Calculated properties

Within r2SCAN meta-GGA, the (01-18) surface of KMn4Se8 (space group R-3m) (remark: perhaps lowered by a distortion) is found to have an E_surf of 0.20 J/m2.